Calculated properties

molybdenum interstitial in amorphous CaMgSi2O6, q = 0, average of the lowest-energy sites of the cells by r2SCAN+rVV10 on r2SCAN geometries (remark: not checked against measurements; a learned potential made the glass) -> solution energy relative to bulk Mo 3.46 eV, solution energy referenced to the isolated Mo atom -2.52 eV